* tetragonal aluminum monoxide [I4/mmm]: GGA-PBEsol single-crystal elastic constant C11 176.8 GPa, single-crystal elastic constant C12 212.9 GPa, single-crystal elastic constant C13 62.59 GPa, single-crystal elastic constant C33 205.6 GPa, single-crystal elastic constant C44 45.09 GPa